{"formula": "lone Mo atom on a substrate-free pristine 1H-MoSe2 single layer", "case": "at the relaxed adatom position", "xc": "r2SCAN+rVV10", "atoms-in-molecules (AIM) charge on Mo [e]": 0.48, "m_Hirshfeld(Mo) [Bohr magnetons]": 4.66, "total spin magnetic moment [Bohr magnetons]": 6, "shortest Mo-Se distance [Å]": 2.71}
{"formula": "an isolated pair of neutral Cl and Kr atoms", "case": "lowest electronic state found, the interaction energy over the bare nuclei's repulsion", "xc": "scalar-relativistic r2SCAN", "remark": "not checked against measurements", "Coulomb screening factor for atoms 0.2 Å apart": 0.256, "Coulomb screening factor for atoms 0.25 Å apart": 0.196, "Coulomb screening factor for atoms 0.3 Å apart": 0.153, "Coulomb screening factor for atoms 0.35 Å apart": 0.123, "Coulomb screening factor for atoms 0.4 Å apart": 0.101, "Coulomb screening factor for atoms 0.45 Å apart": 0.0839}
{"formula": "GaN", "case": "Ge–vacancy defect pair (GeGa–VGa), charge +1, spin 3/2, about C1 symmetry, nucleus: Ga with 4 N at 1.93 to 1.94 Å, 1.93 Å from the atom with the most spin", "xc": "PBEsol on HSE06 geometries", "remark": "the ground state is unsure", "⁶⁹Ga nuclear quadrupole coupling eQV_zz/h [MHz]": 9.43, "∫(ρ↑ − ρ↓) dV over the atom's Voronoi cell [electrons]": -0.001}
{"formula": "gaseous PdCpF", "case": "name: (cyclopentadienyl)fluoropalladium", "xc": "PBE0-D3(BJ)//ωB97X-D3(BJ)", "remark": "a ground state's spin is unsure", "singlet–triplet splitting ΔEST (singlet minus triplet, no ZPE) [eV]": 0.20}